Computed values

crystal & symmetry & theory & √⟨u_c²⟩ of Ra at 298 K [Å] & Ra RMS displacement ⊥ c at 298 K [Å] & √⟨u_c²⟩ of Fe at 298 K [Å] & Fe RMS displacement ⊥ c at 298 K [Å] & √⟨u_c²⟩ of Se at 298 K [Å] & Se RMS displacement ⊥ c at 298 K [Å] \\
\hline
RaFe₂Se₄ & I4/m, tetragonal & r²SCAN+rVV10 & 0.203 & 0.135 & 0.091 & 0.117 & 0.115 & 0.122 \\